DFT results

Task: estimate the hybrid DFT (HSE06) result for As_O in monoclinic ZrO2 (P21/c, #14) (charge +2, spin 1/2, on the O site with 3 Zr at a mean 2.09 Å, about C1 symmetry, nucleus: Zr with 6 O at 2.03 to 2.34 Å and 1 As at 2.86 Å, 2.86 Å from the atom with the most spin) (remark: this charge is never the stable one).
Answer: atomic f spin population ρf (PAW sphere) 0.001 electrons